Calculations on N on O's site in amorphous InGaZnO4 of low density (4.75 g/cm³) (charge +1, as N bonded to an O, with O bonded to Ga at 1.85 Å, and N bonded to Ga at 1.90 Å, In at 2.13 Å, In at 2.34 Å) with r²SCAN (remark: a learned potential made the glass) yield an O-N bond length of 1.454 angstrom, a highest harmonic wavenumber of the defect with the host atoms frozen of 894 cm^-1, a net charge on that O (Bader partitioning) of -0.81 e and a net charge on that N (Bader partitioning) of -0.87 e.

Calculations on one Ti atom on free-standing pristine monolayer 1T-TiS2 with HSE06+rVV10 on r²SCAN+rVV10 geometries (remark: not checked against measurements) yield a through-plane migration barrier across the sheet from the landing site of 1.58 eV.

Calculations on GeCl4 adsorbed on Si(100)-(2×1) with one OH and one H per dimer, all OH on the same side of the row (coverage 0.85 per nm², reacted: split into GeCl3 (on Si) and Cl (on Si), 1 Ge-Cl bond opened) with rev-vdW-DF2//r²SCAN+rVV10 (remark: not checked against measurements; the clean slab may have lower forms; other products may be lower) yield an energy of reactive adsorption from the gas phase, negative for exothermic adsorption of -1.35 eV.

With scalar-relativistic r²SCAN, we obtain for the Mo + Hg system (two neutral atoms in free space) (lowest-energy electronic state found) an energy of the highest occupied orbital at an internuclear distance of 0.4 Å of -3.56 eV, an energy of the highest occupied orbital at an internuclear distance of 0.45 Å of -3.36 eV, an energy of the highest occupied orbital at an internuclear distance of 0.5 Å of -3.62 eV, an energy of the highest occupied orbital at an internuclear distance of 0.6 Å of -3.73 eV, an energy of the highest occupied orbital at an internuclear distance of 0.7 Å of -4.10 eV and an energy of the highest occupied orbital at an internuclear distance of 0.8 Å of -3.87 eV.

Calculations on the reaction [C6H5N]H* + MoO2Cl2 → [C6H5N]MoO2Cl* + HCl at a full inhibitor layer of aniline (bound by aniline + OH* → C6H6N* + H2O; 2.3 per nm²), less one molecule per cell, on monoclinic ZrO2(-111), hydroxylated (4.5 bridging OH per nm²) (1.33 nm² slab cell, gas phase at 10 Pa) with transition-state theory on r²SCAN+rVV10 (remark: not checked against measurements; an upper limit; with estimated vibrations) yield a log10 of the reactive uptake coefficient at 400 °C of 0.0.

Calculations on a Cu monomer at a close-packed step on W(110) with RPBE (remark: the same calculation in r2SCAN+rVV10 missed its lab check on barriers) yield an Ed on the upper terrace (hop mechanism) of 0.249 eV, a migration barrier along the step bottom, by hopping of 0.313 eV, a step-descent barrier by hopping, from the upper step edge of 0.378 eV and a Schwoebel barrier for hopping over the step edge (descent saddle less terrace saddle) of 0.201 eV.

Calculations on a lone Cu adatom on a coherently strained 2 ML Cu overlayer on Ir(111) with transition-state theory on RPBE with r²SCAN+rVV10's prefactor (remark: not checked against measurements; the added element's arrangement is assumed; only a scale, as the barrier is under 3 kT) yield a per-path rate constant for hopping in the lowest-barrier direction at 25 °C of 2.4e+11 s⁻¹, a per-path rate constant for hopping in the lowest-barrier direction at 100 °C of 3.7e+11 s⁻¹, a per-path rate constant for hopping in the lowest-barrier direction at 250 °C of 6.2e+11 s⁻¹ and a per-path rate constant for hopping in the lowest-barrier direction at 400 °C of 8.3e+11 s⁻¹.

Calculations on CH2C adsorbed on the N/Ti-terminated TiN(100) surface with rev-vdW-DF2 yield a net adsorbate charge (Bader partitioning of the electron density) of -0.22 e, a Δφ on adsorption at 1.07 nm² per adsorbate of 0.21 eV and a highest harmonic wavenumber of the adsorbate of 3099 cm^-1.

Calculations on a Zn atom (neighbours O at 1.91, 2.05, 2.05 and 2.07 Å; nearest metal Ga at 2.68 Å; 2.16 Å from the defect) at an O vacancy (charge +2; the missing O was bonded to 4 Zn; nearest metals Zn at 2.0 Å, Zn at 2.1 Å, Zn at 2.2 Å, Zn at 2.8 Å and Zn at 3.3 Å) in amorphous phase of In-Ga-Zn-O with 1:1:4 cation stoichiometry with r²SCAN ΔSCF (remark: not checked against measurements; a learned potential made the glass; without the cell's charged background, about 0.2 eV higher per unit of positive charge) yield a ΔBE(Zn 2p) relative to the Zn mean in the defect-free film of 0.44 eV.

With GGA-PBEsol, we obtain for wurtzite AlN doped with La (25% of all cation sites), with the dopants restricted to alternating c-planes (no applied stress or strain, modeled with an Al36La12N48 cell) (remark: the same calculation in r2SCAN+rVV10 missed its lab check) an optical dielectric constant normal to the c-axis of 6.50 and an ε∞ (E ∥ c) of 5.98.

Calculations on the gas-phase reaction SiMe3(NEtMe) → SiMe3(NHMe) + C2H4 with ωB97M(2)//PBE0-D3(BJ) (remark: not checked against measurements) yield a single-step barrier height in enthalpy at 298 K of 275.0 kJ/mol.

With RPBE, we obtain for Mn-for-Si substitution at the (110) twin interface in MnP-type NiSi (0.68 nm² per solute atom) (remark: not checked against measurements) an energy change on moving the solute from a substitutional site in bulk NiSi to the most stable segregation site of -0.73 eV.

With HSE06 on r²SCAN geometries, we obtain for a Zn atom (bonded to 4 O; 3.38 Å from the defect) at an O vacancy (charge +2; the missing O was bonded to 3 In; nearest metals In at 2.4 Å, In at 2.6 Å, In at 2.9 Å, In at 2.9 Å and Zn at 3.2 Å) in amorphous In-Ga-Zn oxide (In:Ga:Zn = 10:1:1) (remark: such values missed their lab check; a learned potential made the glass) a ⁶⁷Zn NQCC (C_Q) of 36.3 MHz.

With r²SCAN on r²SCAN+rVV10 geometries, we obtain for the reaction P-O + HF → P-F + H-O of one molecule with one P-O bond in BPSG dielectric containing three boron and two phosphorus atoms per 14 silicon atoms (represented by Si28B6P4O75) (single representative site, bond length 1.56 Å, bond angle 134° at the leaving O, nearest neighbors 4 O for the attacked P and 1 P and 1 Si for the leaving O) (remark: barely checked against measurements; the glass is a bond-switching model; probably about 0.2 eV too low, to judge by coupled cluster on molecules; the highest of 2 saddles; the H passes by way of another atom; a higher saddle may lie on the way) an E(TS) − E(free molecule) − E(empty glass) of 0.98 eV and an activation energy relative to the molecule's lowest-energy state next to the bond of 1.43 eV.

With rev-vdW-DF2, we obtain for InCl3 adsorbed on the clean Si-Co-Si-terminated CoSi2(111) surface (adsorbed as the whole molecule, 0.91 per square nanometre) (remark: at best metastable, as a reacted form is lower in r2SCAN+rVV10) a shortest adsorbate–surface In–Co distance of 2.52 angstrom.

With HSE, we obtain for an isolated S adatom on a freestanding 2H-phase WS2 monolayer biaxially stretched by 4% a stable charge state at midgap Fermi level of 0.00 e and a single stable charge state of 0.00 e.